DFT results

Crystal  Case  Theory  Alloy formation energy referenced to the corresponding WMoTe4 and WMoS4 sheets [meV atom⁻¹]
Mo1 S2 Te2 W1  2D sheet  Stillinger-Weber (force field)  67.58